Formula  Method  Remark  Thermodynamic energy threshold E_thr at 0 K [eV]
gas-phase ion-pair formation e⁻ + InMe(OSiH3) → In(OSiH3)⁺ + CH3⁻ + e⁻  CCSD(T)//ωB97X-D3(BJ)  not checked against measurements  9.81